Simulation summary

| Compound | Space group | Case | Theory | Remark | Result |
|---|---|---|---|---|---|
| isolated aluminum adatom at a B step on Al(111) | - | - | transition-state theory on PBEsol with r2SCAN+rVV10's prefactor | the same calculation in r2SCAN+rVV10 missed its lab check on barriers; the prefactor is assumed, and may be tenfold off; only a scale, as the barrier is under 3 kT | single-path rate of adatom descent at the step via atomic exchange at 25 °C 3.2e+12 s⁻¹; single-path rate of adatom descent at the step via atomic exchange at 100 °C 3.3e+12 s⁻¹; single-path rate of adatom descent at the step via atomic exchange at 250 °C 3.4e+12 s⁻¹; single-path rate of adatom descent at the step via atomic exchange at 400 °C 3.4e+12 s⁻¹ |
| ZnInGaO$_4$ | R3m | B substituting for Zn, ordered model, charge +1, no free-carrier scattering, 1e20 defects/cm³ | PBEsol (partly with r2SCAN force constants) + T-matrix and Boltzmann transport | the same calculation in r2SCAN missed its lab check on dopants that give free carriers; the defect's scattering is probably a little low; the real, disordered material conducts heat much less well | in-plane (⊥ c) lattice thermal conductivity at room temperature 20.1 W/mK; c-axis lattice thermal conductivity κ_L at room temperature 15.7 W/mK |
| GaN(10-10), with one NH2 on each top Ga and one H on each top N | - | surface N atom (bonded to 4 Ga; 2.7 Å below the surface's top heavy atom; one of 6 alike) | r2SCAN+rVV10 | - | distance from N to its nearest bonded Ga neighbour 1.93 Å; maximum bond distance r_max(N–Ga) 1.95 Å |
| the gas-phase dissociation GaMeCl → GaMe + Cl | - | - | ωB97M-V//ωB97X-D3(BJ) | not checked against measurements | ΔE_diss(0 K) 2.89 eV |
| polar Pca2₁ HfO2 containing Al on 6.25% of cation sites together with compensating O-site vacancies on 1.56% of O sites | - | coherently strained (111) film, +1% biaxial, disorder represented by one Hf30Al2O63 quasirandom cell, single ferroelectric domain, 1-axis long, 3-axis parallel to the fluorite-referenced polarization | DFT-PBEsol | not checked against measurements | piezoelectric stress constant e33 -1.34 C/m2; piezoelectric stress constant e31 -2.23 C/m2; piezoelectric stress constant e32 -1.65 C/m2; piezoelectric stress constant e15 -0.42 C/m2; piezoelectric stress constant e24 0.78 C/m2 |
| decomposition of chemisorbed or physisorbed Al(C2H5)F to surface-bound Al(C2H5) and F on Al/Ni-terminated NiAl(110) | - | - | harmonic transition-state theory on rev-vdW-DF2 | this method missed its lab check on barriers | 200 °C forward rate constant, log10(k/s⁻¹) 5.2; 300 °C forward rate constant, log10(k/s⁻¹) 6.8; 400 °C forward rate constant, log10(k/s⁻¹) 7.8; 300 °C reverse rate constant per site at unit coverages, log10(k/s⁻¹) 13.1 |
| gaseous RuH(C2H5)(NH2)Cp(CO) | - | - | ωB97X-D3(BJ) | - | dipole moment μ 2.44 D |
| polar Pca2₁ Hf0.5Zr0.5O2 containing Ba on 3.12% of cation sites together with compensating O-site vacancies on 1.56% of O sites | - | coherently strained (001) film, -3% biaxial, disorder represented by one Zr16Hf15BaO63 quasirandom cell, single ferroelectric domain, 1-axis long, 3-axis parallel to the fluorite-referenced polarization | DFT-r2SCAN | not checked against measurements | stiffness tensor element c11 450 GPa; stiffness tensor element c22 367 GPa; stiffness tensor element c33 404 GPa; stiffness tensor element c23 148 GPa; stiffness tensor element c13 139 GPa; stiffness tensor element c12 200 GPa |
| N at the Σ13 (431)[-111] symmetric tilt grain boundary in bcc Mo | - | interstitial, 3.95 solute atoms per nm² | LAK + Landauer transport | the same calculation in r2SCAN missed its lab check on pure metals' clean boundaries; may not be converged | solute-induced increase in specific grain boundary resistance 0.145 fΩ m²; specific resistance 1.01 fΩ m²; mean electron reflection probability 53.4 %; Landauer–Büttiker conductance per unit area 0.5297 ×10¹⁵ S/m² |
| initially clean Si(100)-p(2×2) with buckled dimers after adsorption of 16.9 F atoms per nm² | - | reaction F(g) → F(surface), 1.18 nm² surface cell | r2SCAN+rVV10 | this method missed its lab check on metals; a rebuilt layer, which a real surface needn't reach | mean differential reaction energy over the range from zero to this coverage -5.38 eV |
| organosilicate glass (SiCOH) with one methyl group to three Si (modelled as Si30C10O55H30) | - | one Xe atom, at one cell's bottleneck, centred 1.43 Å from the nearest atom of the undisturbed glass, closest contact Xe to H 2.93 Å | transition-state theory on r2SCAN+rVV10 | not checked against measurements; the glass is a bond-switching model; the top is approximate, as no saddle converged; uncertain by an order of magnitude or more; a real film may be far more permeable | log10 P at 25 °C for that cell (dilute-gas permeability P in mol/(m·s·Pa)) -17.2; log10 P at 200 °C for that cell (dilute-gas permeability P in mol/(m·s·Pa)) -16.0; log10 P at 400 °C for that cell (dilute-gas permeability P in mol/(m·s·Pa)) -15.3 |
| a-SiO2 with OH coverage of 4.1 nm⁻² | - | surface O atom (bonded to Si, and to Ta of the adsorbate; level with the adsorbate-free surface's top heavy atom; one of 2 alike) beside the adsorbed product of the step O-H* + O-TaCl4* → (O)2TaCl3* + HCl (earlier: TaCl5 binds at O-H and loses Cl as HCl), coverage 0.69 × 10¹⁴ cm⁻² | PBEsol ΔSCF on r2SCAN+rVV10 geometries | its lab check passed, but had no case like this; one small patch, and a learned potential made the glass; the surface is metastable, as it has a lower form; the product may have lower forms | O 1s BE (vs. E_vac of the adsorbate-free surface, one-point calibration to experiment) 537.65 eV; O 1s core-level shift with respect to the substrate line -0.51 eV |